DFT results

| formula | symmetry | theory | number of 3d electrons per nickel atom in filled states | occupied Ni 3d band centre relative to E_F [eV] | number of 5d electrons per iridium atom in filled states | occupied Ir 5d band centre relative to E_F [eV] | number of 5s electrons per indium atom in filled states | occupied In 5s band centre relative to E_F [eV] |
|---|---|---|---|---|---|---|---|---|
| Sr2NiIrIn4 | Amm2 | DFT (r2SCAN) | 9.0 | -1.45 | 8.3 | -2.11 | 1.3 | -5.63 |